Task: estimate the binary-encounter-Bethe (BEB) theory on Hartree-Fock orbitals with an ωB97M-V threshold result for gaseous RuOCl (name: chlorooxoruthenium) (remark: not checked against measurements; its ionization threshold is unsure; Hartree-Fock's electronic state may differ from DFT's; a ground state's spin is unsure).
Answer: k_ion (Maxwellian electrons, kBT = 2 eV) 1.7e-16 m³/s, k_ion (Maxwellian electrons, kBT = 3 eV) 1.6e-15 m³/s, k_ion (Maxwellian electrons, kBT = 5 eV) 1.1e-14 m³/s and k_ion (Maxwellian electrons, kBT = 10 eV) 5.9e-14 m³/s

Q: What does PBE0-D3(BJ)//ωB97X-D3(BJ) give for the gas-phase ion-pair formation e⁻ + BeMe2 → BeMe⁺ + CH3⁻ + e⁻ (remark: not checked against measurements)?
A: The Eth (thermochemical, 0 K) is 11.86 eV.

Q: What does LDA on r²SCAN+rVV10 geometries give for a shorted capacitor of polar (Pca21) Hf0.5Zr0.5O2 (001) between Pt(110) electrodes (8 cation planes thick, ordered alloy, fcc Pt strained to fit the film, abrupt single-domain model, polarization counted from cubic fluorite) (remark: the same calculation in HSE06 missed its lab check; the electrode is strained by up to 5.7%; an electrode reconstructed)?
A: The electron injection barrier at the electrode from which the polarization points away is 2.24 eV, the φBn at the interface where P points from the film into the electrode is 2.69 eV, the depth of the valence-band maximum below the electrode Fermi level (P away from the interface) is 1.76 eV and the Schottky barrier for holes ΦBp (P toward the contact) is 1.31 eV.

Q: What does rev-vdW-DF2 give for the decomposition of adsorbed SiHOCH(CH₂N(CH₃)₂)(CH₃) to adsorbed SiOCH(CH₂N(CH₃)₂)(CH₃) and adsorbed H over Cu(111) (remark: a lower path, on which other bonds change too, may exist)?
A: The Si-H bond length in the transition state (breaking bond) is 1.82 Å, the magnitude of the imaginary frequency at the transition state in the rigid-slab approximation is 294 1/cm, the Q_ads^TS (Bader, net) is 0.12 e and the ZPE(TS) − ZPE(reactant state) is -0.06 eV.

Q: What does transition-state theory on HSE06-D3(BJ)//r²SCAN+rVV10 give for the reaction SiCl4 → SiCl3* + Cl* on amorphous Si₂N₂O surface model with NH₂, OH and NH groups at respective areal densities of 1.7, 3.4 and 3.4 nm⁻² (1.18 nm² supercell, gas pressure 10 Pa) (remark: r2SCAN+rVV10 missed its lab check on sticking probabilities; its edge-sharing tetrahedra may be unusually reactive; one patch of a glass that a learned potential made; the slab has a lower form; with estimated vibrations)?
A: The base-10 logarithm of the unimolecular rate constant from the adsorbed state in s⁻¹ at 250 °C is 5.1.

Task: estimate the HSE06-D3(BJ)//r²SCAN+rVV10 result for the reaction Ge2H6 → Ge2H5* + H* (with the H going to the surface's O, opening one of the surface's Si-O bonds) on dried a-SiO₂ with strained, exposed Si sites and 1.4 free OH/nm² (slab cell with a surface area of 1.45 nm²) (remark: not checked against measurements; one patch of a glass that a learned potential made; the slab has a lower form).
Answer: reaction energy to the adsorbed products, relative to the separated reactants -1.50 eV

Q: What does r²SCAN+rVV10 give for the reaction Si-H* + MoCp2H2 → Si-MoH2(C5H5)* + CpH (MoCp2H2 = bis(cyclopentadienyl)dihydridomolybdenum) on Si(100)-2×1:H, with a single H on every dimer atom (slab cell with a surface area of 1.18 nm²)?
A: The zero-point energy correction to the transition-state energy relative to the separated reactants is -0.04 eV.

Q: What does r²SCAN+rVV10 give for CoCp2 adsorbed on bare anatase TiO2(101) (undissociated, 0.86 molecules/nm²) (remark: the gap nearly closes, so it's sensitive to the cell and method)?
A: The adsorbate charge state from Bader charge analysis (net charge, electron gain negative) is 0.59 e, the vacuum level shift upon adsorption is -2.39 eV and the modulus of the adsorbate's Hirshfeld-projected spin magnetic moment is 0.35 μB.

Q: What does DFT (LDA) give for wurtzite GaN with La on 25% of the cation sites (stress-free, one quasi-random Ga36La12N48 cell) (remark: not checked against measurements)?
A: The √(C33^D/ρ) is 6.26 km s⁻¹.

Task: estimate the DFT (r2SCAN) result for an O atom (bonded to 2 In and 1 Ga; 3.57 Å from the defect) at interstitial H (charge -1; as H on metal; nearest metals In at 1.7 Å, In at 3.1 Å, In at 3.3 Å, Ga at 3.6 Å and Zn at 3.7 Å) in In-Ga-Zn oxide (amorphous, 3:1:2 metal atomic ratio) (remark: not checked against measurements; a learned potential made the glass; usually not the lowest form at this charge; without the cell's charged background, about 0.2 eV higher per unit of positive charge; with the core hole its sign may differ).
Answer: initial-state ΔBE(O 1s) vs. the O mean in the defect-free film -0.16 eV and O 1s binding energy shift in the initial-state approximation, relative to the same atom without the defect -0.01 eV

Q: What does rev-vdW-DF2 give for NO on the clean Ti-terminated TiN(111) surface (undissociated, 1.08 molecules/nm²)?
A: The shortest N-Ti bond length between adsorbate and surface is 1.93 Å.

Q: What does DFT (r2SCAN) give for an O atom (neighbours In at 2.11 Å (which has 5 O), In at 2.18 Å (6 O), In at 2.18 Å (6 O), In at 2.46 Å (6 O)) in In-Ga-Zn oxide (amorphous, 2:1:2 metal atomic ratio) (non-defective cell, melt-quench realization 2) (remark: not checked against measurements; a learned potential made the glass)?
A: The initial-state ΔBE(O 1s) vs. the O mean in the defect-free film is 0.02 eV.

Q: What does B2GP-PLYP-D3(BJ)//ωB97X-D3(BJ) give for dissociative electron ionisation of an isolated GaF₂Br molecule giving neutral GaF₂, Br⁺ and 2 outgoing electrons (remark: not checked against measurements)?
A: The Eth (thermochemical, 0 K) is 15.23 eV.

Task: estimate the optB88-vdW//rev-vdW-DF2 result for CH₂ adsorbed on CH₃-precovered Ru(0001) with 6.9 CH₃ per nm² (lateral cell area: 1.02 nm²) (remark: the same calculation in rev-vdW-DF2 missed its lab check on clean surfaces).
Answer: ΔE_form (ref. CH₄(g) and H₂(g)) 1.11 eV and change in adsorption energy relative to the clean surface (positive = weaker binding) 0.61 eV

Task: estimate the harmonic transition-state theory on optB88-vdW//rev-vdW-DF2 result for CH₂CC* → CHCC* + H* on the Si-terminated Mo₅Si₃(110) surface (remark: the same calculation in rev-vdW-DF2 missed its lab check on barriers).
Answer: log10 of the forward rate coefficient in s⁻¹ at 200 °C 3.3, log10 of the forward rate coefficient in s⁻¹ at 300 °C 5.0, log10 of the forward rate coefficient in s⁻¹ at 400 °C 6.3 and lg(k_rev/s⁻¹) at 300 °C, site-normalised, unit coverages 4.9

Q: What does PBE0-D3(BJ)//ωB97X-D3(BJ) give for the dissociation of IrF₃(OH) into IrF₂(OH) and F in the gas phase (remark: not checked against measurements)?
A: The BDE at 0 K is 3.75 eV.

Q: What does ωB97M-V//ωB97X-D3(BJ) give for gaseous Rh(acac)(cod) (name: (acetylacetonato)(1,5-cyclooctadiene)rhodium) (remark: the ion is at best metastable)?
A: The Rh 4d weight in the excess-electron MO of the relaxed anion is 46 %, the C 2p weight in the excess-electron MO of the relaxed anion is 40 %, the fraction of the relaxed anion's excess-electron orbital outside the occupied free-atom shells is 5 % and the rms radius of the anion orbital holding the extra electron after geometry relaxation is 2.0 Å.

Q: What does r²SCAN+rVV10//rev-vdW-DF2 give for SiBr3CH3 adsorbed on Si-terminated C54-TiSi2(111) (remark: the same calculation in rev-vdW-DF2 missed its lab check)?
A: The adsorption energy E_ads (negative = bound) is -0.48 eV and the ΔE_form (ref. CH₄(g), SiH₄(g), HBr(g), H₂(g)) is -2.83 eV.

Task: estimate the PBE0-D3(BJ)//ωB97X-D3(BJ) result for the gas-phase dissociative ionization e⁻ + AlCl2(NMe2) → AlCl2⁺ + NMe2 + 2 e⁻ (remark: not checked against measurements).
Answer: Eth (thermochemical, 0 K) 11.71 eV

Task: estimate the DFT (LDA) result for monoclinic ZrO₂, space group P21/c, doped with gallium (12.5% of cation sites) and containing 3.12% compensating oxygen vacancies (fully relaxed, single Zr₂₈Ga₄O₆₂ SQS) (remark: not checked against measurements).
Answer: pseudocubic short-axis length 5.032 Å, pseudocubic lattice parameter bpc, with apc ≤ bpc ≤ cpc 5.153 Å and maximum pseudocubic lattice parameter 5.198 Å

Q: What does HSE06 on r²SCAN geometries give for an O atom (bonded to 1 In, 1 Ga and 1 Zn at 1.82 to 2.07 Å) in In-Ga-Zn oxide (amorphous, 1:3:2 metal atomic ratio) (non-defective cell, melt-quench realization 7) (remark: such values missed their lab check; a learned potential made the glass; the sign means little, as η is near 1)?
A: The ¹⁷O quadrupolar coupling constant C_Q is 4.02 MHz.

Q: What does rev-vdW-DF2//r²SCAN+rVV10 give for the reaction aniline → NHPh* + H* (by N-H scission, on the surface's metal atoms) on tungsten (110) surface with an ordered (2×1) oxygen adlayer in three-fold hollows at half-monolayer coverage (slab cell with a surface area of 1.13 nm²) (remark: not checked against measurements)?
A: The reaction energy to the adsorbed products, relative to the separated reactants is -1.64 eV.

Task: estimate the optB88-vdW on rev-vdW-DF2 geometries result for an ordered monolayer of the carboxylic acid C7H6O2 (R-COOH → RCOO* + ½ H2, R = phenyl) on clean Mo(110) single-crystal surface (molecular coverage 4.77 nm⁻², 2 per periodic cell) (remark: not checked against measurements; noisy by about 0.05 eV).
Answer: surface work function prior to functionalisation 4.85 eV

Task: estimate the vdW-DF2 result for pyrrole adsorbed on bare RuO2(110) (coverage 0.85 per nm², intact) (remark: the same calculation in r2SCAN+rVV10 missed its lab check).
Answer: adsorption energy (negative if bound) -0.93 eV

Q: What does PBE0-D3(BJ)//ωB97X-D3(BJ) give for the gas-phase ion-pair formation e⁻ + SOF4 → SF4⁺ + O⁻ + e⁻ (remark: not checked against measurements)?
A: The Eth (thermochemical, 0 K) is 13.83 eV.

Task: estimate the ωB97M-V//ωB97X-D3(BJ) result for the Br-loss channel forming TiBr⁻ in DEA to gaseous TiBr₂ (remark: not checked against measurements).
Answer: Eth (thermochemical, 0 K) 3.07 eV

Task: estimate the DFT (r2SCAN) result for a Zn atom (bonded to 4 O; to 5 O without the defect; 2.66 Å from the defect) at an O vacancy holding two H (charge +2; as one H on metal and a hydroxyl; the missing O was bonded to 4 In; nearest metals In at 1.9 Å, In at 2.2 Å, In at 2.3 Å, In at 2.3 Å and Zn at 3.5 Å) in a-In-Zn-O (cation ratio In:Zn = 1:1) (remark: such values missed their lab check; a learned potential made the glass).
Answer: ⁶⁷Zn C_Q -26.4 MHz and electric field gradient asymmetry parameter 0.50

Task: estimate the DFT (r2SCAN) result for an O atom (bonded to 1 In, 1 Ga and 1 Zn; 3.99 Å from the defect) at interstitial H (charge +1; as a hydroxyl; nearest metals In at 2.6 Å, Ga at 2.7 Å, Zn at 2.7 Å, Zn at 2.8 Å and Ga at 3.0 Å) in amorphous-phase InGaZnO₄ (remark: such values missed their lab check; a learned potential made the glass).
Answer: ¹⁷O quadrupolar coupling constant C_Q 2.36 MHz and electric field gradient asymmetry parameter 0.25

Task: estimate the optB88-vdW//r²SCAN+rVV10 result for the reaction [C5H7O2]* + Hf(MeCp)2Me2 → Me* + [C5H7O2]Hf(MeCp)2Me (Hf(MeCp)2Me2 = dimethylbis(methylcyclopentadienyl)hafnium) at a full inhibitor layer of acetylacetone (enol) (bound by Hacac + NH2* → C5H7O2* + NH3; 3.4 per nm²), less one molecule per cell, on a-Si₃N₄ slab terminated by NH₂ (4.3 nm⁻²) and NH (4.3 nm⁻²) (slab cell with a surface area of 1.16 nm²) (remark: not checked against measurements; from a constrained structure, not a true saddle; its edge-sharing tetrahedra may be unusually reactive; one patch of a glass that a learned potential made; the slab has a lower form).
Answer: energy of the transition state with respect to the separated reactants 2.92 eV and activation energy Ea referenced to the adsorbed state 4.09 eV

Q: What does PBE0-D3(BJ)//ωB97X-D3(BJ) give for the Br-loss channel forming MoBr₄⁻ in DEA to gaseous MoBr₅ (remark: not checked against measurements)?
A: The Eth (thermochemical, 0 K) is -1.54 eV.

Q: What does scalar-relativistic r²SCAN give for an isolated pair of neutral Zr and Ta atoms (lowest electronic state found, classical scattering by the repulsive part of the potential, Ta striking Zr at rest, by laboratory energy) (remark: not checked against measurements)?
A: The Sn at 298 eV is 637 eV Å², the Sn at 895 eV is 1270 eV Å², the Sn at 2984 eV is 2470 eV Å² and the Sn at 8951 eV is 4130 eV Å².

Q: What does DFT (r2SCAN) give for sphalerite-type Al₀.₈₃Sc₀.₁₇N with La occupying 8.33% of the cation sublattice (fully relaxed, single Al₃₆Sc₈La₄N₄₈ SQS) (remark: not checked against measurements)?
A: The cell parameter a is 4.550 Å.